{"compound": "Y2BiSb", "space_group": "R-3m", "method": "r2SCAN meta-GGA", "plasma frequency ωp [eV]": 2.1, "root-mean-square Fermi velocity [×10⁶ m/s]": 0.69, "sum of the spin-up and spin-down DOS at the Fermi energy [per eV per atom]": 0.11, "electron-phonon coupling parameter λep": 0.10, "transport electron-phonon coupling constant": 0.10, "phonon energy at 50% of the integrated transport EPC strength λtr [meV]": 18}
{"compound": "Mg1 Y1 Zn1", "space_group": "P-62m", "method": "r2SCAN meta-GGA", "a-axis plasma energy [eV]": 2.6, "plasma frequency ωp along c [eV]": 4.8}